DFT results

La2MgZrO6 [R-3] by r2SCAN (remark: without LO-TO splitting) → maximum zone-center phonon frequency (no LO-TO splitting) 704 cm^-1
matlockite (PbClF) by r2SCAN → electronic part of the relative permittivity at the r²SCAN level 4.26